Calculated properties

1. clean W(110), reaction Ta(NMe2)5 → Ta(NMe2)4* + NMe2* (Ta(NMe2)5 = pentakis(dimethylamido)tantalum) at a full inhibitor layer of aniline (bound by aniline → C6H6N* + ½ H2; 2.7 per nm²), 1.48 nm² supercell: rev-vdW-DF2//r2SCAN+rVV10 (remark: not checked against measurements; a product has no bond to the surface, and might desorb) reaction energy before product desorption, relative to the separated reactants 0.45 eV
2. a-MoO₃ with 4.1 OH/nm² (Mo native oxide model), reaction O-H* + Ru(tmm)(CO)3 → O-Ru(CO)3(tmm·H)* (Ru(tmm)(CO)3 = tricarbonyl(trimethylenemethane)ruthenium) at a full inhibitor layer of pyridine (bound by pyridine → C5H4N* + H*; 2.0 per nm²), less one molecule per cell,, 1.46 nm² supercell: HSE06-D3(BJ)//r2SCAN+rVV10 (remark: not checked against measurements; one patch of a glass that a learned potential made) reaction energy before product desorption, relative to the separated reactants -0.54 eV
3. clean Ta(110), reaction MoF6 → MoF4* + F* + F* (in which further bonds part too), 1.23 nm² supercell: rev-vdW-DF2//r2SCAN+rVV10 (remark: not checked against measurements; other bonds change too) reaction energy before product desorption, relative to the separated reactants -7.02 eV
4. amorphous WO3 with 4.1 OH per nm² (a model of tungsten's native oxide), carrying the product of O-H* + MoCp2H2 → O-MoH2(C5H5)* + CpH, reaction MoH2(C5H5)* + H2 → MoH3(C5H5)* + H* (with that H on an atom that held the fragment), 1.46 nm² cell: HSE06-D3(BJ)//r2SCAN+rVV10 (remark: not checked against measurements; its electronic state is in doubt; one patch of a glass that a learned potential made) adsorbed-product state energy with respect to the isolated reactants (with annealing of the surface) -0.63 eV
5. amorphous HfO2 with 6.7 F per nm², reaction MoOCl4 → MoOCl3* + Cl* (with one of the surface's O pulled off it and onto the Mo in the product's settled form), 1.19 nm² cell: r2SCAN+rVV10 (remark: not checked against measurements; one patch of a glass that a learned potential made; the slab has a lower form) adsorbed-product state energy with respect to the isolated reactants (with annealing of the surface) -1.96 eV
6. bare Ru(0001), reaction Rh(acac)3 → Rh(acac)2* + acac* (Rh(acac)3 = tris(acetylacetonato)rhodium), 1.57 nm² cell: RPBE//r2SCAN+rVV10 (remark: not checked against measurements) reaction energy before product desorption, relative to the separated reactants 0.80 eV
7. clean Cu(111), reaction [C6H6N]* + Ta(NtBu)(NMe2)3 → NMe2* + [C6H6N]Ta(NtBu)(NMe2)2 (Ta(NtBu)(NMe2)3 = (tert-butylimido)tris(dimethylamido)tantalum) at a full inhibitor layer of aniline (bound by aniline → C6H6N* + ½ H2; 5.4 per nm²), less one molecule per cell,, 1.48 nm² supercell: r2SCAN+rVV10 (remark: not checked against measurements; a surface atom is drawn up, over an unknown barrier) reaction energy before product desorption, relative to the separated reactants 0.87 eV, reaction energy between isolated reactants and isolated products 2.20 eV
8. bare NiAl(110), reaction Ru(tmm)(CO)3 → Ru(tmm)(CO)2* + CO* (Ru(tmm)(CO)3 = tricarbonyl(trimethylenemethane)ruthenium), 0.92 nm² cell: RPBE//r2SCAN+rVV10 (remark: not checked against measurements) adsorbed-product state energy with respect to the isolated reactants (with annealing of the surface) 0.03 eV